Simulation summary

formula; space group; system; method; remark; defect formation energy [eV]
Ir2NbO8W; Cmmm; neutral Ir-site vacancy (V_Ir), 24-atom supercell, elemental reference states; DFT (PBEsol); -; -0.55
C3PbSi3Sn; -; neutral Sn antisite on the Pb site (Sn_Pb) in a sheet, 32-atom supercell, elemental reference states; MACE-MPA-0 (machine-learned potential); -; -0.35
Y2Ni8GaAl; Cmmm; neutral C interstitial, 36-atom cell, from the pure elements; DFT (r2SCAN); doubtful: it includes the strain energy of another functional's geometry; 1.75
Al6As2PSb3; P31m; neutral P antisite on the Al site (P_Al) (next to 1 As and 3 Sb), 36-atom supercell, elemental reference states; LAK; doubtful: it includes the strain energy of another functional's geometry; 2.27
MoSSe; P-6m2; neutral S-on-Mo antisite (next to 6 Se), 24-atom cell, from the pure elements; r2SCAN+D3(BJ); -; 5.51
CHf4N2; I-4m2; neutral Hf-site vacancy (V_Hf) (5-fold site), 35-atom supercell, elemental reference states; DFT (PBE); -; 4.21
AlGa5P6; P3m1; neutral Ga antisite on the P site (Ga_P) (site 2 of 6), 36-atom supercell, elemental reference states; PBE+D3(BJ); doubtful: it includes the strain energy of another functional's geometry; 2.43
ordered Sn0.5Ge0.25Si0.25; P3m1; neutral Sn-site vacancy (V_Sn) (site 3 of 4), 32-atom supercell, elemental reference states; SevenNet-0 (machine-learned potential); -; 1.85
Sr2Co2O5; P4/mmm; neutral Co vacancy (14-fold site), 36-atom cell, from the pure elements; DFT (PBE); -; 2.25
Hf3SnZr4; Pmm2; neutral Hf antisite on the Zr site (Hf_Zr) (next to 5 Hf, 1 Sn and 6 Zr), 32-atom supercell, elemental reference states; PET-MAD-S 1.6 (machine-learned potential); -; -0.02
GaIn2Se4; -; neutral Se-site vacancy (V_Se) (next to 1 Ga) in a sheet, 28-atom supercell, elemental reference states; PW91; doubtful: it includes the strain energy of another functional's geometry; 0.34
NiPdSn2Zr2; R3m; neutral Sn antisite on the Ni site (Sn_Ni), 24-atom supercell, elemental reference states; MACE-MPA-0 (machine-learned potential); -; 3.43
MoS2Se2Ti; P3m1; neutral S antisite on the Se site (S_Se) (next to 3 Ti), 24-atom supercell, elemental reference states; PET-MAD-S 1.6 (machine-learned potential); doubtful: it includes the strain energy of another functional's geometry; -0.39
chalcopyrite copper gallium sulfide; -; neutral H interstitial defect (H_i), 32-atom supercell, elemental reference states; PET-OMat-S (machine-learned potential); -; 1.33
ordered Hf0.5Zr0.5S2; P2/m; neutral Zr antisite on the Hf site (Zr_Hf), 24-atom supercell, elemental reference states; r2SCAN+rVV10; doubtful: it includes the strain energy of another functional's geometry; 0.07
Au4Th3; R-3; neutral Au self-interstitial (Au_i), in the gold-rich limit, using a cell of 28 atoms; DFT (r2SCAN); -; 0.92
ordered Mg0.2Zn0.8O; R3m; neutral Zn-site vacancy (V_Zn) (site 2 of 4), 30-atom supercell, elemental reference states; DFT (PBEsol); -; 5.52
Hg2MgS6Zn3; Cm; neutral Zn self-interstitial (Zn_i), 24-atom supercell, elemental reference states; DFT (r2SCAN); -; 1.14
Al2NbRu3; Cmmm; neutral B interstitial defect (B_i), 24-atom supercell, elemental reference states; PET-OMAD-S (machine-learned potential); -; 1.60
GeSiSn; P3m1; neutral Sn-site vacancy (V_Sn) (next to 4 Ge), 24-atom supercell, elemental reference states; DFT (PBEsol); -; 2.08
K2NbO6Ta; P4/mmm; neutral K-site vacancy (V_K), 30-atom supercell, elemental reference states; MACE-MPA-0 (machine-learned potential); -; 3.53
HfS2Se2Sn; P3m1; neutral Sn-site vacancy (V_Sn), 24-atom supercell, elemental reference states; PBE+D3(BJ); -; 3.07
Ag4Li2MgZn; R-3m; neutral Mg antisite on the Li site (Mg_Li), 32-atom supercell, elemental reference states; DFT (PBE); -; 0.08
MoSe5Te3W3; P3m1; neutral Se antisite on the Te site (Se_Te) (site 2 of 3), 36-atom supercell, elemental reference states; rev-vdW-DF2; -; -0.85
sinoite (disilicon dinitride oxide); -; neutral N-site vacancy (V_N), 30-atom supercell, elemental reference states; r2SCAN+D4; doubtful: it includes the strain energy of another functional's geometry; 6.24
GeSb2Te4; R-3m; neutral Te vacancy (next to 3 Ge and 3 Te), 28-atom cell, from the pure elements; LAK; doubtful: it includes the strain energy of another functional's geometry; 0.18
dicalcium germanide (Ca2Ge); I4/mmm; neutral Ca-site vacancy (V_Ca), biaxially strained by +1.5% in the (001) plane, supercell of 24 atoms, calcium-rich; DFT (PBE); -; 2.69
BiS2Sb3Te4; Cm; neutral S antisite on the Te site (S_Te) (site 3 of 4), 30-atom supercell, elemental reference states; PBE+D3(BJ); -; -0.28
cesium tetrachloropalladate(II) (Cs2PdCl4); P4/mmm; neutral Cl-site vacancy (V_Cl), 28-atom supercell, elemental reference states; BLYP; doubtful: it includes the strain energy of another functional's geometry; 2.19
SiGe5N8; Pm; neutral Ge vacancy (site 4 of 5), 28-atom cell, from the pure elements; DFT-LDA; doubtful: it includes the strain energy of another functional's geometry; 9.92
CNNb2; P-3m1; neutral C-site vacancy (V_C), in-plane strain: +2% biaxial, plane: (0001), cell size: 36 atoms, μi = μi(pure element); DFT (PBEsol); -; 1.43
MgCdZnO3; P3m1; neutral Li interstitial, 36-atom cell, from the pure elements; DFT (PBEsol); -; -1.25